Calculated properties

Sn5C4Ge (R3m)
functional: DFT-LDA
remark: doubtful
density of states N(E) averaged over approximately E$_F$ ± 0.2 eV: 0.137 states/eV per atom

FeCoNi2 (Cmmm), on the lattice of FeCoPt2
functional: rSCAN
density of states N(E) averaged over approximately E$_F$ ± 0.2 eV: 0.683 states/eV per atom
average Fermi velocity: 4.124 10⁵ m/s
spin polarization near E$_F$: -54.59 %
maximum local spin moment: 3.254 Bohr magnetons

PdNb$_2$Te$_6$, atomically thin sheet, in-plane ε$_{xx}$ = ε$_{yy}$ = -0.75%
functional: GGA-PBEsol
density of states N(E) averaged over approximately E$_F$ ± 0.2 eV: 0.333 states/eV per atom
E$_{strained}$ − E$_{unstrained}$: 1.233 meV atom⁻¹
average in-plane stress (tensile positive): -0.539 N/m

TiSi (Cmmm), -3% uniaxial strain along [001], other dimensions held
functional: GGA-PBEsol
density of states N(E) averaged over approximately E$_F$ ± 0.2 eV: 0.537 states/eV per atom
E$_{strained}$ − E$_{unstrained}$: 12.02 meV atom⁻¹
applied uniaxial stress (σ > 0 for tension): -9.007 GPa

half-Heusler LiInGe (F$\bar{4}$3m)
functional: GGA-PBEsol
remark: doubtful
density of states N(E) averaged over approximately E$_F$ ± 0.2 eV: 0.037 states/eV per atom

LuScNiO$_4$ (I4mm)
functional: GGA-PBEsol
density of states N(E) averaged over approximately E$_F$ ± 0.2 eV: 0.211 states/eV per atom
spin polarization near E$_F$: -52.25 %
maximum local spin moment: 0.443 Bohr magnetons

TiMo (Cmmm), applied [100]–[010] shear of +3.6%
functional: GGA-PBEsol
density of states N(E) averaged over approximately E$_F$ ± 0.2 eV: 1.137 states/eV per atom
average Fermi velocity: 4.619 10⁵ m/s
E$_{strained}$ − E$_{unstrained}$: 2.895 meV atom⁻¹
shearing stress: 1.786 GPa

NiAuSn6Bi2 (C2), -1.5% biaxial strain in the (010) plane
functional: rev-vdW-DF2
density of states N(E) averaged over approximately E$_F$ ± 0.2 eV: 0.441 states/eV per atom

CaHgCl$_3$ (R3c)
functional: PBE+D3(BJ)
density of states N(E) averaged over approximately E$_F$ ± 0.2 eV: 0.522 states/eV per atom

CaZn$_2$PSb (P3m1)
functional: GGA-PBE
density of states N(E) averaged over approximately E$_F$ ± 0.2 eV: 0.049 states/eV per atom

AuInSTe (R3m)
functional: AM05
density of states N(E) averaged over approximately E$_F$ ± 0.2 eV: 0.081 states/eV per atom

TaNbCN (R3m)
functional: r²SCAN
density of states N(E) averaged over approximately E$_F$ ± 0.2 eV: 0.271 states/eV per atom
average Fermi velocity: 8.105 10⁵ m/s

ZrSnSe$_4$, atomically thin sheet
functional: PBE+SOC
density of states N(E) averaged over approximately E$_F$ ± 0.2 eV: 0.228 states/eV per atom

CsTiBr$_3$ (P6$_3$/mmc), uniaxial strain ε = +2% along [1$\bar{1}$00]
functional: revPBE
density of states N(E) averaged over approximately E$_F$ ± 0.2 eV: 0.762 states/eV per atom
spin polarization near E$_F$: 80.91 %
maximum local spin moment: 1.389 Bohr magnetons

GaAl (C2/m)
functional: DFT-LDA
remark: doubtful: the k-mesh, or the interpolation on it, may be too coarse
density of states N(E) averaged over approximately E$_F$ ± 0.2 eV: 0.378 states/eV per atom

Ga$_2$NAs (R3m)
functional: PBEsol+D3(BJ)
density of states N(E) averaged over approximately E$_F$ ± 0.2 eV: 0.123 states/eV per atom

LiCdH$_2$ (P4/mmm), at a pressure of 10 GPa
functional: r²SCAN
density of states N(E) averaged over approximately E$_F$ ± 0.2 eV: 0.145 states/eV per atom

Cd$_4$SSe$_3$ (Pmm2)
functional: rev-vdW-DF2
remark: doubtful
density of states N(E) averaged over approximately E$_F$ ± 0.2 eV: 0.066 states/eV per atom

WCu (Pm$\bar{3}$m)
functional: GGA-PBE
density of states N(E) averaged over approximately E$_F$ ± 0.2 eV: 1.118 states/eV per atom
average Fermi velocity: 3.869 10⁵ m/s

HfTiN$_2$ (C2/m), keeping the HfZrN$_2$ lattice
functional: GGA-PBEsol
density of states N(E) averaged over approximately E$_F$ ± 0.2 eV: 0.352 states/eV per atom

ZrAl (P4/mmm), uniaxial strain ε = +0.8% along [001]
functional: vdW-DF-C09
density of states N(E) averaged over approximately E$_F$ ± 0.2 eV: 0.752 states/eV per atom
average Fermi velocity: 4.896 10⁵ m/s
E$_{strained}$ − E$_{unstrained}$: 0.372 meV atom⁻¹
applied uniaxial stress (σ > 0 for tension): 0.725 GPa

Ga$_2$NP (P$\bar{6}$m2)
functional: r2SCAN+D3(BJ)
density of states N(E) averaged over approximately E$_F$ ± 0.2 eV: 0.020 states/eV per atom

L10 TiGa, -2.4% biaxial strain parallel to (001)
functional: GGA-PBEsol
density of states N(E) averaged over approximately E$_F$ ± 0.2 eV: 0.720 states/eV per atom
average Fermi velocity: 4.132 10⁵ m/s
E$_{strained}$ − E$_{unstrained}$: 12.17 meV atom⁻¹

Co$_2$NiSi$_6$ (I4/mmm), uniaxial strain ε = -2% along [100]
functional: DFT-LDA
density of states N(E) averaged over approximately E$_F$ ± 0.2 eV: 0.239 states/eV per atom
E$_{strained}$ − E$_{unstrained}$: 3.579 meV atom⁻¹
applied uniaxial stress (σ > 0 for tension): -4.485 GPa